Simulation summary

Calculations on LiMnF$_{4}$(010) surface (space group No. 14) (t$_{film}$ = 9.3 Å) with HSE yield a calculated band gap of 4.04 eV. Calculations on LiCaTlSn (space group F-43m) with HSE yield a volume of 25.6 Å³ per atom. Calculations on PtSSe (space group No. 156) with r2SCAN+rVV10 yield a lattice constant a of 3.639 Å and a lattice constant c of 20.96 Å. With HSE, we obtain for BaIrGa$_{2}$(10$\bar{1}$0) surface (space group No. 166) (t$_{film}$ = 12.3 Å) a work function of 3.15 eV. With r2SCAN+D3(BJ)-ATM, we obtain for Ta$_{2}$Ti$_{3}$C$_{5}$ (space group No. 71) a volume of 10.5 Å³ per atom. With HSE, we obtain for ScBiSe (space group No. 129) a density of states within about 0.2 eV of the Fermi level of 0.395 states/eV per atom. With r2SCAN+rVV10, we obtain for LiZrRhSn(110) surface (space group No. 216) (t$_{film}$ = 9.0 Å) (remark: doubtful: it includes the strain energy of another functional's geometry) a surface energy of 1.84 J/m². With vdW-DF2, we obtain for a neutral hydrogen vacancy defect (VH) in LiH$_{3}$N$_{3}$C$_{3}$O$_{3}$Cl (space group No. 160) (28-atom simulation cell) a net spin moment of the cell of 1 μB and a largest spin moment on one atom of 0.508 μB. With AM05, we obtain for Ta$_{2}$Mo$_{2}$C$_{3}$ (space group No. 12) (remark: doubtful: it includes the strain energy of another functional's geometry) an energy of formation of -0.46 eV per atom. Calculations on CaZrP$_{2}$(11$\bar{2}$0) surface (space group No. 160) (t$_{film}$ = 5.7 Å) with r2SCAN+SOC yield an electron affinity of 3.83 eV. Calculations on Zr substituting for Nb (next to 12 Co, 1 Nb and 3 W) in TaNb2WCo8 (space group P3m1) (1 in 6) with HISS yield a density of states within about 0.4 eV of the Fermi level of 0.702 states/eV per atom. Calculations on BaO$_{3}$(010) surface (space group No. 41) (t$_{film}$ = 7.1 Å) with HSE yield an electron affinity of 0.92 eV. With r²SCAN, we obtain for FeCoSi(10$\bar{1}$0) surface (space group No. 189) (t$_{film}$ = 5.1 Å) a density of states within about 0.2 eV of the Fermi level of 0.808 states/eV per atom, a spin polarisation near the Fermi level of -50.80 % and a largest spin moment on one atom of 2.882 μB. With r²SCAN, we obtain for the (110) surface of Mg4Sc3Ag (space group P4/mmm) (12.3 Å film) a mean distance to the nearest neighbour of 2.974 Å, a distance between the film's outermost nuclei of 10.17 Å and a shortest distance between two atoms of 2.803 Å. Calculations on a vanadium atom occupying a zirconium lattice site in MgZrNb$_{2}$O$_{8}$ (space group No. 3) (site fraction 1/4) with r²SCAN yield a lattice constant a of 4.773 Å, a lattice constant b of 5.682 Å, a lattice constant c of 5.064 Å, a mean distance from the doped site to its 6 nearest neighbours of 1.954 Å and a change in volume per atom of -1.561 %. Calculations on neutral aluminum on the yttrium site (AlY) in Y$_{3}$IrPd$_{2}$Al$_{3}$ (space group No. 157) (27-atom cell, chemical potentials of the pure elements) with SCAN+rVV10 (remark: doubtful: it includes the strain energy of another functional's geometry) yield a defect formation energy of 1.14 eV. With r²SCAN, we obtain for Ru$_{3}$CuAl$_{8}$(010) surface (space group No. 71) (t$_{film}$ = 8.3 Å) (remark: doubtful) a work function of 3.25 eV. With HSE, we obtain for an antimony atom occupying a silicon lattice site (SbSi) (6-fold site) in benitoite-type BaSi$_{4}$O$_{9}$ (site fraction 1/8) a calculated widest gap near the Fermi level of 3.054 eV, a calculated gap between filled and empty levels of 1.231 eV, a net spin moment of the cell of 1 μB and a largest spin moment on one atom of 0.410 μB. Calculations on Zn substituting for Mn in HMnOCl (space group Cmc21) (1 in 8) with HSE yield a calculated widest gap near the Fermi level of 4.202 eV, a calculated gap between filled and empty levels of 4.202 eV, a net spin moment of the cell of 5 μB and a largest spin moment on one atom of 4.442 μB. With HSE, we obtain for a neutral antimony vacancy defect (VSb) (site 2 of 3) in In$_{4}$Ga$_{3}$As$_{4}$Sb$_{3}$ (space group No. 8) (42-atom simulation cell) a calculated gap between filled and empty levels of 0.000 eV. Calculations on the (10-10) surface of TiTaAl (space group P63/mmc) (3.9 Å film) with r²SCAN yield a surface energy of 2.46 J/m². Calculations on the (110) surface of Heusler NbCo2Al (space group Fm-3m) (4.2 Å film) with SOGGA yield a density of states within about 0.2 eV of the Fermi level of 1.189 states/eV per atom and a largest spin moment on one atom of 0.000 μB. Calculations on a (100) film of SrPd2Sb2 (about 14 Å thick, with Ni for the outermost Pd) with HSE yield a work function of 4.04 eV. Calculations on a zinc atom occupying a nickel lattice site (ZnNi) in TiNiAl$_{2}$ (space group No. 156) (site fraction 1/9) with r²SCAN yield a lattice constant a of 2.800 Å, a lattice constant c of 8.562 Å, a mean distance from the doped site to its 12 nearest neighbours of 2.686 Å and a change in volume per atom of 0.908 %.